{"formula": "Sc3Bi2Te", "sg": "C2/m, No. 12", "xc": "r2SCAN+rVV10", "calculated density [g/cm³]": 7.16, "formation energy with respect to competing phases [meV per atom]": 18, "cohesive energy (E_coh) [eV atom⁻¹]": 4.37, "total density of states (TDOS) at EF [per eV per atom]": 0.392}
{"formula": "PtSiSb", "sg": "Pbca, No. 61", "xc": "r2SCAN+rVV10", "calculated density [g/cm³]": 9.88, "formation energy with respect to competing phases [meV per atom]": -24, "cohesive energy (E_coh) [eV atom⁻¹]": 5.10}
{"formula": "BaRh2Ge4S6", "sg": "Pbca, No. 61", "lab value": "BaRh2Ge4S6 (orthorhombic): density = 5.36 g/cm³ (calculated from X-ray cell)", "xc": "r2SCAN+rVV10", "calculated density [g/cm³]": 5.34, "formation energy with respect to competing phases [meV per atom]": 1, "cohesive energy (E_coh) [eV atom⁻¹]": 4.64}
{"formula": "Ba3SiI2", "sg": "Fddd", "xc": "r2SCAN+rVV10", "calculated density [g/cm³]": 4.43, "formation energy with respect to competing phases [meV per atom]": -25, "cohesive energy (E_coh) [eV atom⁻¹]": 3.74}
{"formula": "ordered Zr1.5Ti0.5Cu", "sg": "P4mm, No. 99", "xc": "r2SCAN meta-GGA", "calculated density [g/cm³]": 6.81, "formation energy with respect to competing phases [meV per atom]": 15, "cohesive energy (E_coh) [eV atom⁻¹]": 5.03, "total density of states (TDOS) at EF [per eV per atom]": 0.54}
{"formula": "Co3ZnB2", "sg": "C2/m, No. 12", "xc": "r2SCAN meta-GGA", "calculated density [g/cm³]": 8.02, "formation energy with respect to competing phases [meV per atom]": 43, "cohesive energy (E_coh) [eV atom⁻¹]": 4.84, "total density of states (TDOS) at EF [per eV per atom]": 0.33}
{"formula": "Ag2CdSnSe2S2", "sg": "C2", "xc": "r2SCAN meta-GGA", "calculated density [g/cm³]": 5.30, "formation energy with respect to competing phases [meV per atom]": 4, "cohesive energy (E_coh) [eV atom⁻¹]": 3.06}
{"formula": "Ba3Zn8", "sg": "Immm", "xc": "r2SCAN meta-GGA", "calculated density [g/cm³]": 5.57, "formation energy with respect to competing phases [meV per atom]": 43, "cohesive energy (E_coh) [eV atom⁻¹]": 1.82, "total density of states (TDOS) at EF [per eV per atom]": 0.69}
{"formula": "FeAl3Si2", "sg": "Pbcn", "xc": "DFT (PBEsol)", "calculated density [g/cm³]": 3.77, "formation energy with respect to competing phases [meV per atom]": -21, "total density of states (TDOS) at EF [per eV per atom]": 0.30}
{"formula": "Na2LiCu(CO3)(PO4)", "sg": "P21/m", "xc": "r2SCAN+U", "calculated density [g/cm³]": 3.14, "formation energy with respect to competing phases [meV per atom]": 10}
{"formula": "anti-K2NiF4-type K4OBr2", "xc": "r2SCAN+rVV10", "calculated density [g/cm³]": 2.60, "formation energy with respect to competing phases [meV per atom]": 2, "cohesive energy (E_coh) [eV atom⁻¹]": 3.01}
{"formula": "Cd2Ge2Sb3N", "sg": "C2, No. 5", "xc": "r2SCAN meta-GGA", "calculated density [g/cm³]": 6.04, "formation energy with respect to competing phases [meV per atom]": 187, "cohesive energy (E_coh) [eV atom⁻¹]": 2.69, "total density of states (TDOS) at EF [per eV per atom]": 0.01}
{"formula": "AsSeS", "sg": "C2/m, No. 12", "xc": "r2SCAN+rVV10", "calculated density [g/cm³]": 4.55, "formation energy with respect to competing phases [meV per atom]": 108, "cohesive energy (E_coh) [eV atom⁻¹]": 2.97}
{"formula": "Li2AcIn", "sg": "Fm-3m, No. 225", "xc": "r2SCAN+rVV10", "calculated density [g/cm³]": 6.05, "formation energy with respect to competing phases [meV per atom]": -19, "cohesive energy (E_coh) [eV atom⁻¹]": 2.77, "total density of states (TDOS) at EF [per eV per atom]": 0.22}
{"formula": "Ti4MoCo", "sg": "Amm2", "xc": "r2SCAN meta-GGA", "calculated density [g/cm³]": 6.23, "formation energy with respect to competing phases [meV per atom]": 37, "cohesive energy (E_coh) [eV atom⁻¹]": 4.99, "total density of states (TDOS) at EF [per eV per atom]": 0.85}
{"formula": "MnP4O11", "sg": "P21/c, No. 14", "xc": "r2SCAN+U", "calculated density [g/cm³]": 2.65, "formation energy with respect to competing phases [meV per atom]": -15}
{"formula": "AcPt2B", "sg": "P6222, No. 180", "xc": "r2SCAN meta-GGA", "calculated density [g/cm³]": 13.77, "formation energy with respect to competing phases [meV per atom]": 34, "cohesive energy (E_coh) [eV atom⁻¹]": 6.18, "total density of states (TDOS) at EF [per eV per atom]": 0.24}
{"formula": "thortveitite-type Ca2As2O7", "sg": "C2/m", "xc": "r2SCAN meta-GGA", "calculated density [g/cm³]": 3.59, "formation energy with respect to competing phases [meV per atom]": 9, "cohesive energy (E_coh) [eV atom⁻¹]": 4.98}
{"formula": "Mn2CoB2", "sg": "P4/mbm", "xc": "r2SCAN meta-GGA", "calculated density [g/cm³]": 6.97, "formation energy with respect to competing phases [meV per atom]": 9, "cohesive energy (E_coh) [eV atom⁻¹]": 5.12, "total density of states (TDOS) at EF [per eV per atom]": 0.34}
{"formula": "BaAlH5", "sg": "Pna21, No. 33", "xc": "r2SCAN meta-GGA", "calculated density [g/cm³]": 3.43, "formation energy with respect to competing phases [meV per atom]": -42, "cohesive energy (E_coh) [eV atom⁻¹]": 2.91}
{"formula": "ordered Hf0.5Ti0.5N", "sg": "P4/mmm, No. 123", "xc": "r2SCAN meta-GGA", "calculated density [g/cm³]": 9.90, "formation energy with respect to competing phases [meV per atom]": 46, "cohesive energy (E_coh) [eV atom⁻¹]": 7.04, "total density of states (TDOS) at EF [per eV per atom]": 0.40}
{"formula": "Cs3OCl", "sg": "Pnma", "xc": "r2SCAN meta-GGA", "calculated density [g/cm³]": 4.30, "formation energy with respect to competing phases [meV per atom]": -11, "cohesive energy (E_coh) [eV atom⁻¹]": 2.83}
{"formula": "barium bromoiodide", "sg": "Pnma, No. 62", "lab value": "BaIBr (Pnma): density = 5.2 g/cm³ (single crystal, Eu-doped)", "xc": "r2SCAN+rVV10", "calculated density [g/cm³]": 5.16, "formation energy with respect to competing phases [meV per atom]": -46, "cohesive energy (E_coh) [eV atom⁻¹]": 4.09}
{"formula": "MgSc2O4", "sg": "Fd-3m, No. 227", "xc": "r2SCAN meta-GGA", "calculated density [g/cm³]": 3.54, "formation energy with respect to competing phases [meV per atom]": 45, "cohesive energy (E_coh) [eV atom⁻¹]": 6.58}